Computed values

Crystal; Symmetry; System; Functional; Remark; Result
the reaction BH2OC(CH3)(CHC(CH3)(O))* → BHOC(CH3)(CHC(CH3)(O))* + H* on Ir(211); -; -; harmonic transition-state theory on RPBE//rev-vdW-DF2; "a bond is so stretched that an adsorbate may be little more than its pieces; a lower, chelated state may have been missed; the path may not begin at the reactant's pose; no saddle, as the path falls straight to the products"; "log10 of the forward rate constant in s⁻¹ at 200 °C 10.3; log10 of the forward rate constant in s⁻¹ at 300 °C 10.8; log10 of the forward rate constant in s⁻¹ at 400 °C 11.1"
the gas-phase ion-pair formation e⁻ + NMe3 → NMe2⁺ (rearranged) + CH3⁻ + e⁻; -; parent molecule: trimethylamine; r2SCAN-D4//ωB97X-D3(BJ); not checked against measurements; minimum energy thermochemically required for the reaction at 0 K 9.01 eV
the reaction Mo((CH3)3CN)2Cl2* → Mo((CH3)3CN)Cl2* + (CH3)3CN* on Mo(110) precovered with 11.4 Si per nm²; -; 1.75 nm² cell; optB88-vdW//rev-vdW-DF2; "the same calculation in rev-vdW-DF2 missed its lab check on clean surfaces' barriers; the barrier may be too high, as the path starts above the reactants' lowest state; the surface itself rearranges; the clean surface was searched harder than the layer"; ETS(covered) − ETS(clean), both relative to the gas phase 3.46 eV
single copper adatom at an A-type step, with its square microfacet, on Re(0001); -; -; RPBE; the same calculation in r2SCAN+rVV10 missed its lab check on metal adatoms; adsorption energy of the adatom attached to the step from the lower terrace, free-atom reference (negative = bound) -3.478 eV
bixbyite In2O3; Ia-3; Zn on In's site next to a vacancy of In, on the In site with 6 O neighbours at a mean 2.18 Å and the In site with 6 O neighbours at a mean 2.19 Å, net spin 2 μB at charge 0 and 1 μB at charge -1; HISS; "a lower electronic state was found; such values missed their lab check"; "lattice relaxation energy in charge state 0, starting from the relaxed structure of charge state -1 1.73 eV; Huang–Rhys factor S for relaxation in charge state 0 from the geometry of charge state -1 63; effective vibrational quantum ħΩ at charge 0 along the generalized coordinate Q between charge states 0 and -1 25 meV; lattice relaxation energy in charge state -1, starting from the relaxed structure of charge state 0 1.97 eV; Huang–Rhys factor S for relaxation in charge state -1 from the geometry of charge state 0 60; effective vibrational quantum ħΩ at charge -1 along the generalized coordinate Q between charge states 0 and -1 31 meV"
B1-phase ZnO with Co occupying 8.33% of cation sites; -; fully relaxed, single Zn44Co4O48 SQS; r2SCAN; the same calculation in HSE06 missed its lab check; calculated band gap (counting any defect levels) 0.67 eV
Ti on the Ni site at the (101) twin boundary in MnP-type NiSi; -; segregant areal density 0.99 nm^-2; RPBE; "not checked against measurements; a lower structure may exist"; minimum E_seg with respect to an equivalent bulk NiSi site (negative if bound) -1.07 eV
bare Co(0001); -; "surface Co atom (bonded to 9 Co, and to Cl of the adsorbate; 0.1 Å above the adsorbate-free surface's top heavy atom; one of 4 alike) beside intact adsorbed ZrCl4, coverage 1.19 per nm²"; r2SCAN on r2SCAN+rVV10 geometries; -; "ground-state QTAIM charge of Co 0.09 e; net Bader charge of the core-ionized cobalt atom, core-hole charge included -0.02 e; m_spin at the Co site (ground state) 1.84 μ_B; Co atomic spin moment (core-hole state) 0.51 μ_B"